First-principles data

formula, symmetry, case, method, remark, result
SiC, F-43m, "in shear on (110) along [001], other stresses relaxed", DFT (r2SCAN), -, Si-C bond length (most elongated bond of this type) under a shear strain of 28% 2.319 Å
a-In–Ga–Zn–O with cation ratio In:Ga:Zn = 10:1:1, -, "In atom (bonded to 6 O; 3.28 Å from the defect) at an O vacancy holding one H (charge +1; as H on metal; the missing O was bonded to 1 In, 1 Ga and 1 Zn; nearest metals Ga at 1.8 Å, Zn at 2.0 Å, In at 2.2 Å, In at 3.3 Å and In at 3.7 Å)", HSE06 on r2SCAN geometries, "such values missed their lab check, which had only other elements; a learned potential made the glass; the structure isn't a minimum in HSE06", ¹¹⁵In quadrupolar coupling constant C_Q 206 MHz
a-In–Ga–Zn–O with cation ratio In:Ga:Zn = 3:1:1, -, "In atom (bonded to 5 O; 3.65 Å from the defect) at interstitial H (charge -1; as a hydroxyl; nearest metals In at 2.7 Å, In at 2.7 Å, In at 2.7 Å, In at 2.8 Å and Ga at 3.1 Å)", DFT (r2SCAN), "such values missed their lab check, which had only other elements; a learned potential made the glass; metals trap two of the electrons, and in HSE06 such forms are almost never as stable as charge +1; includes a lasting rearrangement of the glass", ¹¹⁵In quadrupolar coupling constant C_Q 117 MHz; quadrupolar asymmetry parameter ηQ 0.67
amorphous In-Ga-Zn oxide (In:Ga:Zn = 1:3:2), -, "O atom (bonded to 3 Ga and 1 Zn; to 1 Ga and 3 Zn without the defect; 2.30 Å from the defect) at an O vacancy with one H 3.6 Å away (charge -1; as H on metal; the missing O was bonded to 1 Ga and 3 Zn; the metals nearest to the vacant site are Zn at 1.2 Å, Ga at 1.6 Å, Zn at 2.4 Å, Ga at 3.0 Å and Ga at 3.5 Å)", DFT (r2SCAN), "such values missed their lab check; a learned potential made the glass; metals trap two of the electrons, and in HSE06 such forms are almost never as stable as charge +1", ¹⁷O quadrupole coupling C_Q (eQV_zz/h) 1.92 MHz; quadrupolar asymmetry parameter ηQ 0.75
the aqueous cleavage of the Si-O bond of SiF3-OSi(OH)3 (a cluster model of SiO2) by water (helped by F⁻), -, "3 further explicit waters, etchant at 1 mol/L, associative path", ωB97M-V/SMD//B3LYP-D4, "this method missed its lab check; in ωB97M-V/SMD it lies below a neighboring minimum, so is no barrier from that side", G(TS4) − G(separated reactants) for Si-O cleavage at 25 °C 7.8 kJ mol⁻¹
orthorhombic MoN (molybdenum mononitride), Pnma, "Ga solute, element-rich limits at μi = μi(pure element) or where a vacancy formation energy reaches zero, other compounds neglected", DFT (r2SCAN), "not checked against measurements; the perfect host can distort, which makes this less sure; this route is in doubt", "activation energy for interstitial diffusion at equilibrium under Mo-rich conditions, referenced to the most stable site 7.82 eV; activation energy for interstitial diffusion at equilibrium under N-rich conditions, referenced to the most stable site 8.85 eV"
the gas-phase oxidative addition Ru(dmbd)(CO)2 + H2S → RuH(dmbd)(SH)(CO)2, -, "dmbd: 2,3-dimethylbutadiene", PW6B95-D3(BJ)//ωB97X-D3(BJ), "the same calculation in ωB97M-V missed its lab check on transition metals' reaction enthalpies; a species has a lower, rearranged form; the path may end in a higher isomer of the product", enthalpy of reaction at 298 K -69.8 kJ mol⁻¹
beta-trisilicon tetranitride, -, "hydrogen interstitial next to antisite silicon on the nitrogen sublattice (H_{i}–Si_{N}), at the N site with 3 Si neighbors (average distance 1.74 Å), spin moment 1 μB in the -1 charge state and 0 μB in the -2 charge state, with the -2 charge state in a metastable structure", DD-r2SCAN, one charge is never the lowest (negative U); the pair isn't bound at some charges, offset ΔQ of the potential energy curve minima for charge states -1 and -2 2.53 amu^½ Å; largest single-atom relaxation between charge states -1 and -2 0.39 Å